AM05 run on 2H-SiGe finished: calculated band gap = 0.43 eV [experiment: Si0.5Ge0.5 (alloy, amorphous): optical gap = 1.45 eV (film, hydrogenated a-Si,Ge:H, about 50 at.% Ge, glow discharge, Tauc plot)]
PBE0@PBE run on monoclinic Cs2O6IBr (Cm), -2% biaxial strain parallel to (001) finished: calculated band gap = 5.05 eV
PBE+D3(BJ) run on trigonal NbInS2Se2 (P3m1) finished: calculated band gap = 0.00 eV
DFT (PBEsol) run on Ga2Se3 (R-3c), at 1 GPa finished: calculated band gap = 0.00 eV [experiment: Ga2Se3 (phase not stated) at ambient pressure: band gap = 1.9 eV]
HSE06 hybrid DFT run on monoclinic RbCsI8 (Pc) finished: calculated band gap = 2.64 eV
r2SCAN meta-GGA run on tetragonal SnZr3Ba4O12 (P4/mmm) finished: calculated band gap = 3.46 eV
DFT (PBEsol) run on tetragonal Ta2BaLi2O7 (I4/mmm), under uniaxial strain of +0.75% in the [110] direction finished: calculated band gap = 2.14 eV
DFT-LDA run on GaAl2P2As (P3m1) finished: calculated band gap = 1.11 eV